Computed values

Compound  Symmetry  Case  Functional  Remark  Result  measured
ZrSnSSe₃  Cm  -  PBE+D3(BJ)  -  average spacing between neighboring layers 6.009 angstrom  -
aluminum tantalate (AlTaO₄)  C2/m  (001)-oriented surface, 18.6 Å thick  PBE0@PBE  -  theoretical minimum direct energy gap 6.583 eV  -
(001)-oriented rocksalt titanium nitride surface  Fm3̄m  8.5 Å thick  GGA-PBE  -  WF 2.79 eV  TiN (Fm-3m): work function 4.6 eV
TaWMo₂ intermetallic  Fm3̄m  Hf substitutional on Mo, 1/16 substitution  LAK  doubtful: it includes the strain energy of another functional's geometry  ΔE_sub 0.86 eV  -
cadmium zinc gallium oxide CdZnGa₄O₈  F4̄3m  -  LAK  doubtful: it includes the strain energy of another functional's geometry  heat of formation -2.04 eV/atom  -
Ba2F2ClI  P4mm  -  r²SCAN  -  volume 27.4 Å³ per atom  -
(112̄0)-oriented BaPbSSe surface  R3m  4.5 Å thick  HSE06@PBE  -  E_vac − E_CBM 1.74 eV  -
bismuth(III) sulfide (Bi₂S₃)  R3̄m  atomically thin sheet, thickness of 3 layers  rev-vdW-DF2  -  cleavage energy 0.30 J/m²  -